Crystal, Space group, Case, Functional, Elastic stiffness coefficient c44 [GPa], Hill-averaged Poisson ratio, Polycrystalline longitudinal elastic wave velocity v_l [km/s], Shear sound speed (polycrystalline) [km/s], Debye temperature from elastic wave velocities [K]
CdPb4Se5, I4/mmm, on the lattice of CdSn4Se5, PET-OMat-S (machine-learned potential), 9.21, 0.325, 3.276, 1.670, 185.5